MnFe2Rh (space group I4/mmm); optPBE-vdW; net magnetic moment μ: 0.69 Bohr magnetons per atom
Ta3Cr (space group Pm-3n), keeping the Mo3Cr lattice; LDA; net magnetic moment μ: 0.00 Bohr magnetons per atom